First-principles data

Q: What does DFT-HSE06 give for a magnesium zirconate(11-20) slab [R3c] (a half-occupied layer of O termination above O, a half-occupied layer of O and Mg$_2$Zr$_2$, from the bulk band edges)?
A: The ionization energy is 8.19 eV.

Q: What does DFT-r2SCAN give for a Cu$_2$Te$_2$O$_5$Cl$_2$(001) slab [P-4] (Cu$_2$O$_2$ termination above 2 Cl, from the bulk band edges)?
A: The ionization energy is 7.11 eV.